First-principles data

DFT (PBEsol) predicts that Br4HgPb2 (space group C2/m) has a computed smallest direct gap of 1.237 eV.

DFT (PBEsol) gives a Mn-on-Ti substitution in cubic MgO4Ti2 (dopant: Mn, 6.25%) a net spin moment of the cell of 3.392 μB and a largest spin moment on one atom of 4.015 μB.

r2SCAN meta-GGA gives the (110) face of InY2Zn (space group P4/mmm) (12.7 Å slab) a density of states within about 0.2 eV of the Fermi level of 0.902 states/eV per atom.

DFT (PBEsol) predicts that a Se-on-P substitution in PPt3Y (space group Pm) (1-in-6 replacement) has a density of states within about 0.4 eV of the Fermi level of 0.471 states/eV per atom.

HISS gives a freestanding sheet of S5Se5Sn3Zr2 (space group Cm) (thickness 1 layer) an electron affinity of 5.8 eV.

rMS-RPBEl gives SrInN (space group P4/nmm) (remark: doubtful: it includes the strain energy of another functional's geometry) a formation energy of -0.3 eV/atom.

HSE06 hybrid DFT predicts that Fe substituting for Co (6-fold site) in Co2Al5 (space group P63/mmc) (1 in 8) has a density of states within about 0.4 eV of the Fermi level of 0.248 states/eV per atom.

DD-RSH-CAM predicts that ordered ZnS0.125Se0.875 (space group P3m1) has a computed widest gap near the Fermi level of 3.046 eV and a computed gap between filled and empty levels of 3.046 eV.

HISS predicts that a freestanding sheet of lanthanum iodide (space group Cmcm) (layer count 2) has an ionization potential of 6.9 eV.

r2SCAN meta-GGA gives a B-on-Ni substitution in Co3Fe2NiPt2 (space group C2) (1-in-4 replacement) a density of states within about 0.4 eV of the Fermi level of 0.675 states/eV per atom, a spin polarisation near the Fermi level of -60.87 %, a net spin moment of the cell of 49.5 μB and a largest spin moment on one atom of 3.065 μB.

HISS predicts that N2PbSiTi4 (space group P2/m) (remark: doubtful: the cells may differ in a second way, such as a distortion that only some of them made, so their differences needn't come from the stated change) has a density of states within about 0.4 eV of the Fermi level of 0.337 states/eV per atom and an energy of mixing from Ti2PbN and Ti2SiN in the R-3m structure of 36.48 meV/atom.

r²SCAN+SOC gives a S-on-N substitution (site 1 of 2) in Hf3N6NbSc2 (space group C2/m) (1-in-18 replacement) a density of states within about 0.4 eV of the Fermi level of 0.240 states/eV per atom.

r2SCAN meta-GGA predicts that the neutral Rb vacancy in AsMnRb (space group P4/nmm) (calculated in a cell of 24 atoms) has a density of states within about 0.4 eV of the Fermi level of 0.409 states/eV per atom, a net spin moment of the cell of 0.000 μB and a largest spin moment on one atom of 3.764 μB.

r2SCAN meta-GGA predicts that ordered Cs0.5Na0.5Mg0.25Cd0.75Sb (space group Cm) (remark: doubtful: the cells may differ in a second way, such as a distortion that only some of them made, so their differences needn't come from the stated change) has a computed band gap of 0.5 eV.

TM gives the (010) surface of Ga2AlB2As5 (space group Cm) (3.7 Å film) (remark: doubtful: it includes the strain energy of another functional's geometry) a surface energy of 0.7 J/m2.

DFT-LDA predicts that ordered NbSnTe2.5S0.5Se (space group Cm) has a density of states within about 0.4 eV of the Fermi level of 0.428 states/eV per atom.